Computed values

monoclinic Na1 O5 P1 Ti1 (C2/c, no. 15) by DFT-r2SCAN => ΔEf -2.9 eV atom⁻¹
rhombohedral In3 Se4 (R3̄m, no. 166) by DFT (LDA) (remark: doubtful: it includes the strain energy of another functional's geometry) => ΔEf -0.5 eV atom⁻¹
tetragonal Ru1 W2 (I4/mmm, no. 139) by SCAN+rVV10 => ΔEf 0.3 eV atom⁻¹
tetragonal Co1 Pd7 (I4/mmm, no. 139) by PET-OMat-S (machine-learned potential) => ΔEf 0.0 eV atom⁻¹
rhombohedral Bi2 In1 Te4 (R3m, no. 160), R3m-type order, 10% pairs of dissimilar atoms by rev-vdW-DF2 => ΔEf -0.2 eV atom⁻¹
3C-SiC by WC => ΔEf -0.3 eV atom⁻¹; vs measured: formation enthalpy -0.338 eV/atom (β, cubic, 298 K)
tetragonal Cd1 La2 Pd2 (P4/mbm, no. 127) by DFT-HSE06 (remark: doubtful: it includes the strain energy of another functional's geometry) => ΔEf -0.9 eV atom⁻¹
rhombohedral S1 Sc2 Y1 (R3̄m, no. 166) by DFT-r2SCAN => ΔEf -1.0 eV atom⁻¹
cubic Li1 Pt1 Sn1 (F4̄3m, no. 216) by r²SCAN+rVV10 => ΔEf -0.6 eV atom⁻¹
Sn4S3Se (Pmm2) by r²SCAN+rVV10 => ΔEf -0.5 eV atom⁻¹
tetragonal Ca5 In4 Sn1 (P4/mmm, no. 123) by r²SCAN-L (remark: doubtful: it includes the strain energy of another functional's geometry) => ΔEf -0.5 eV atom⁻¹
orthorhombic Ba2 Cu1 Pd3 Zn4 (C222, no. 21) by PET-OMat-S (machine-learned potential) => ΔEf -0.4 eV atom⁻¹
Ta3WTi2C6 (P-3m1) by DFT-HSE06 => ΔEf -0.7 eV atom⁻¹
Fe2Pd3Pt3 (Fmmm) by DFT-HSE06 => ΔEf -0.4 eV atom⁻¹
cubic Au3 Ge1 Na1 Te4 (P4̄3m, no. 215) by DFT-r2SCAN => ΔEf 0.0 eV atom⁻¹
tetragonal Co1 Cr6 Rh1 (P4̄m2, no. 115) by MACE-MPA-0 (machine-learned potential) => ΔEf 0.1 eV atom⁻¹
monoclinic Ge5 Mg3 P6 Sn1 (Cm, no. 8) by PET-OMat-S (machine-learned potential) => ΔEf -0.2 eV atom⁻¹
hexagonal Mg1 S1 (P6₃mc, no. 186), initial space group P63mc by vdW-DF-cx (remark: doubtful: it includes the strain energy of another functional's geometry) => ΔEf -1.5 eV atom⁻¹; vs measured: Mg1 S1 (Fm-3m): formation enthalpy -347 kJ/mol (298 K)
cubic Bi2 N1 Sb1 Zn6 (Fm3̄m, no. 225) by SCAN (remark: doubtful: it includes the strain energy of another functional's geometry) => ΔEf 0.3 eV atom⁻¹
orthorhombic B4 Lu2 Pd5 (Fmmm, no. 69) by PET-OMat-S (machine-learned potential) => ΔEf -0.4 eV atom⁻¹
orthorhombic Hg1 O6 V2 (Amm2, no. 38) by DFT-r2SCAN => ΔEf -2.0 eV atom⁻¹
trigonal Al1 Nd1 Si2 (P3̄m1, no. 164) by DFT-PBEsol => ΔEf -0.5 eV atom⁻¹
trigonal ordered Mg₀.₂Hg₀.₈S (P3m1, no. 156) by PET-OMAD-S (machine-learned potential) => ΔEf -0.4 eV atom⁻¹
Ag4SiCO6 (Pm) by DFT-r2SCAN => ΔEf -1.2 eV atom⁻¹
monoclinic ordered PtSe₁.₈Te₀.₂ (Cm, no. 8) by DFT (LDA) (remark: doubtful: it includes the strain energy of another functional's geometry) => ΔEf -0.3 eV atom⁻¹
cubic Pb6 S8 Si1 (F4̄3m, no. 216) by DFT-PBEsol => ΔEf -0.4 eV atom⁻¹
Cs2NaFeI6 (P-3m1) by DFT-r2SCAN => ΔEf -1.3 eV atom⁻¹
Ba3ZnP2O (P4/mmm) by DFT-PBEsol => ΔEf -1.2 eV atom⁻¹
orthorhombic Ag1 Pd4 W1 (Pmmm, no. 47) by MACE-MPA-0 (machine-learned potential) => ΔEf -0.1 eV atom⁻¹
C10H8P3O6V (C2) by rVV10 => ΔEf -0.4 eV atom⁻¹
AgAu2InSn2 (P-4m2) by DFT-PBEsol => ΔEf -0.2 eV atom⁻¹
orthorhombic In2 Os1 (Fddd, no. 70) by AM05 (remark: doubtful: it includes the strain energy of another functional's geometry) => ΔEf 0.4 eV atom⁻¹